First-principles data

Within r2SCAN, rhombohedral Ag12 Sr2 Zn5 in #166 (remark: metallic, and in good metals electrons carry most of the heat) is found to have a B/G of 3.53, a longitudinal wave velocity of 3.62 km s⁻¹, a transverse sound velocity of 1.64 km s⁻¹, a mean sound speed of 1.85 km s⁻¹, a characteristic Debye temperature Θ of 206 K and a minimal lattice thermal conductivity (k_min) of 0.54 W m-1 K-1.